Computed values

r²SCAN predicts that RhRu2HfB in No. 123 has a reflectivity (450 nm) of 50 %, a reflectivity (550 nm) of 45 %, a reflectivity (633 nm) of 45 % and a reflectivity (650 nm) of 45 %. r²SCAN gives La3RhAl3Ge2 in P-62m a reflectivity (450 nm) of 49 %, a reflectivity (550 nm) of 52 %, a reflectivity (633 nm) of 52 % and a reflectivity (650 nm) of 52 %. r²SCAN gives MgRuSn in I4mm a reflectivity (450 nm) of 50 %, a reflectivity (550 nm) of 56 %, a reflectivity (633 nm) of 55 % and a reflectivity (650 nm) of 53 %. r²SCAN predicts that IrRhMgGe in No. 216 has a reflectivity (450 nm) of 47 %, a reflectivity (550 nm) of 48 %, a reflectivity (633 nm) of 49 % and a reflectivity (650 nm) of 49 %. r²SCAN gives LaPt6Ge3Si in P-6m2 a reflectivity (450 nm) of 47 %, a reflectivity (550 nm) of 45 %, a reflectivity (633 nm) of 49 % and a reflectivity (650 nm) of 49 %. r²SCAN predicts that IrRh2Mg6 in No. 164 has a reflectivity (450 nm) of 46 %, a reflectivity (550 nm) of 56 %, a reflectivity (633 nm) of 61 % and a reflectivity (650 nm) of 61 %. r²SCAN gives MgY3C4 in No. 71 a reflectivity (450 nm) of 31 %, a reflectivity (550 nm) of 39 %, a reflectivity (633 nm) of 45 % and a reflectivity (650 nm) of 46 %. r²SCAN predicts that CoCa2 in No. 139 has a reflectivity (450 nm) of 55 %, a reflectivity (550 nm) of 48 %, a reflectivity (633 nm) of 54 % and a reflectivity (650 nm) of 55 %. r²SCAN gives Hf2TaRu5B2 in P4/mbm a reflectivity (450 nm) of 56 %, a reflectivity (550 nm) of 54 %, a reflectivity (633 nm) of 54 % and a reflectivity (650 nm) of 54 %. r²SCAN predicts that Cu2LaGe2 in No. 139 has a reflectivity (450 nm) of 48 %, a reflectivity (550 nm) of 47 %, a reflectivity (633 nm) of 47 % and a reflectivity (650 nm) of 48 %. r2SCAN+rVV10 predicts that BiLa3N in No. 221 has a reflectivity (450 nm) of 34 %, a reflectivity (550 nm) of 23 %, a reflectivity (633 nm) of 41 % and a reflectivity (650 nm) of 39 %. r2SCAN+rVV10 gives BaSn2Sb2 in R-3m a reflectivity (450 nm) of 49 %, a reflectivity (550 nm) of 45 %, a reflectivity (633 nm) of 45 % and a reflectivity (650 nm) of 43 %. r²SCAN gives Mn2CrGa in P4/mmm a reflectivity (450 nm) of 42 %, a reflectivity (550 nm) of 45 %, a reflectivity (633 nm) of 52 % and a reflectivity (650 nm) of 52 %. r²SCAN gives AlGa2 in No. 65 a reflectivity (450 nm) of 94 %, a reflectivity (550 nm) of 94 %, a reflectivity (633 nm) of 94 % and a reflectivity (650 nm) of 94 %. r²SCAN gives Mg8In5Sn in I-4 a reflectivity (450 nm) of 82 %, a reflectivity (550 nm) of 81 %, a reflectivity (633 nm) of 82 % and a reflectivity (650 nm) of 82 %. r²SCAN gives ZnNbTa2 in No. 123 a reflectivity (450 nm) of 52 %, a reflectivity (550 nm) of 58 %, a reflectivity (633 nm) of 60 % and a reflectivity (650 nm) of 60 %. r²SCAN predicts that AlIn3Au2Ca2 in No. 8 has a reflectivity (450 nm) of 62 %, a reflectivity (550 nm) of 56 %, a reflectivity (633 nm) of 56 % and a reflectivity (650 nm) of 56 %. r²SCAN predicts that Cu2P in No. 225 has a reflectivity (450 nm) of 18 %, a reflectivity (550 nm) of 20 %, a reflectivity (633 nm) of 87 % and a reflectivity (650 nm) of 88 %. r²SCAN gives Ti4NbIn3 in I4/mmm a reflectivity (450 nm) of 49 %, a reflectivity (550 nm) of 57 %, a reflectivity (633 nm) of 57 % and a reflectivity (650 nm) of 57 %. r²SCAN predicts that TiTaS3 in P21/m has a reflectivity (450 nm) of 33 %, a reflectivity (550 nm) of 32 %, a reflectivity (633 nm) of 32 % and a reflectivity (650 nm) of 33 %. r²SCAN gives Zn3PtRh2Zr3 in No. 189 a reflectivity (450 nm) of 52 %, a reflectivity (550 nm) of 54 %, a reflectivity (633 nm) of 53 % and a reflectivity (650 nm) of 53 %. r²SCAN gives AlNi5As2 in No. 71 a reflectivity (450 nm) of 44 %, a reflectivity (550 nm) of 54 %, a reflectivity (633 nm) of 63 % and a reflectivity (650 nm) of 63 %. r²SCAN predicts that Pt2TmSi2 in No. 139 has a reflectivity (450 nm) of 44 %, a reflectivity (550 nm) of 50 %, a reflectivity (633 nm) of 53 % and a reflectivity (650 nm) of 56 %. r²SCAN predicts that InRhY in No. 62 has a reflectivity (450 nm) of 58 %, a reflectivity (550 nm) of 53 %, a reflectivity (633 nm) of 50 % and a reflectivity (650 nm) of 50 %.